## monoclinic GeSi3O8 (space group C2, No. 5), biaxial ε∥ = -1.6%, (100) plane
GGA-PBEsol results
volume: 14 A^3/atom

## orthorhombic NbMo2WS8 (space group Imm2, No. 44)
optB88-vdW results
volume: 19 A^3/atom

## monoclinic MnFe2Ni3 (space group P2/m, No. 10), biaxial ε∥ = -1.5%, (001) plane
SevenNet-l3i5 (machine-learned potential) results
volume: 11 A^3/atom

## tetragonal GaAl3P2Sb2 (space group P-4m2, No. 115), biaxial ε∥ = +2%, (001) plane
GGA-PBE results
volume: 26 A^3/atom